| Formula | Space group | Functional | Result |
|---|---|---|---|
| YCu2GaAl | Imm2 | r2SCAN meta-GGA | nearest-neighbour bond length d(Cu–Ga) 2.36 Å; nearest-neighbour bond length d(Cu–Al) 2.42 Å; minimum Cu–Cu interatomic distance 2.48 Å; nearest-neighbour bond length d(Y–Ga) 3.07 Å |
| Sr4SnTe5 | I4 | r²SCAN+rVV10 | energy above the ground-state hull 23 meV/atom; cohesion energy 4.04 eV atom⁻¹; density 5.06 g/cm³; E_form (SOC) -1.656 eV atom⁻¹ |
| C8H10O8P2U | P2_1/c | r²SCAN+rVV10 | 11 component of the elastic stiffness tensor in Voigt notation 52.6 GPa; 12 component of the elastic stiffness tensor in Voigt notation 21.4 GPa; 13 component of the elastic stiffness tensor in Voigt notation 23.6 GPa; 22 component of the elastic stiffness tensor in Voigt notation 27.3 GPa; 23 component of the elastic stiffness tensor in Voigt notation 9.9 GPa; 33 component of the elastic stiffness tensor in Voigt notation 33.9 GPa |
| Ca2PbMgBr8 | P2/m | r²SCAN shifted to the HSE06 gap + spin-orbit coupling | energy at which direct absorption first reaches 1 per micrometre 3.84 eV; calculated absorption onset energy minus bandgap 0.23 eV; energy at which direct absorption first reaches 10 per micrometre 3.96 eV; direct-transition absorption coefficient α(589 nm) 0.00 per μm; ideal PCE at 0.5 μm absorber thickness (direct transitions only) 0.2 % |
| Ni2HfAl | P6_3/mmc | r2SCAN meta-GGA | ρλ figure of merit along the worst transport axis 16.4 ×10⁻¹⁶ Ω m² |
| NiRh3In4 | I4/mmm | r2SCAN meta-GGA | average net Bader charge per Ni atom -0.26 e; average net Bader charge per Rh atom -0.73 e; average net Bader charge per In atom 0.61 e |
| Sr6InGa2 | Immm | r2SCAN meta-GGA | ρλ figure of merit along the worst transport axis 56.9 ×10⁻¹⁶ Ω m²; degree of transport spin polarisation -25 % |
| C18H24CuN6O6 | P-1 | r²SCAN+rVV10 shifted to the HSE06 gap | long-wavelength index of refraction 1.72; clamped-ion dielectric permittivity ε(∞) 2.95; refractive index n (λ = 589 nm) 1.75; optical anisotropy Δn in the long-wavelength limit 0.233; birefringence Δn at 589 nm 0.256; Abbe no. 30 |
| Ag3F4 | P63/m | r2SCAN meta-GGA | g(EF) 0.31 per eV per atom |
| Bi3PSe3 | P2_1/m | r²SCAN+rVV10 | atomic volume 29.1 Å³ per atom |
| C16H14N2O5 | P-1 | r²SCAN+rVV10 | 2p orbital population per N atom (occupied states) 1.8; normalized first moment of the occupied N 2p projected density of states about the VBM -8.85 eV |
| KYFeCl6 | C2 | r²SCAN+U+rVV10 | me* 9.00 m0 |
| Zr5Ru4Zn | P4/mmm | r2SCAN meta-GGA | g(EF) 0.19 per eV per atom |
| Ba3PdIn3Sn2 | P-62m | r2SCAN meta-GGA | atomic volume 31.3 Å³ per atom |
| Li3Cr2TiSe6 | C2/m | r2SCAN meta-GGA | Js 0.36 T |
| inverse Heusler Mn2NiGa | F-43m | r2SCAN meta-GGA | unscreened intraband plasma energy 4.26 eV; lowest bulk plasmon energy 15.09 eV; percentage of solar radiation absorbed by an opaque slab 48 %; light transmittance τv of a 10 nm layer 31 %; avg. Im ε_inter for λ from 800 to 2500 nm 26 |